First-principles data

According to revTPSS, HfMgN2 (I4_1/amd) has a calculated band gap of 0.75 eV.
According to HSE06 hybrid DFT, PdBaGeSi2 (I4mm) has a ΔHf of -0.55 eV per atom.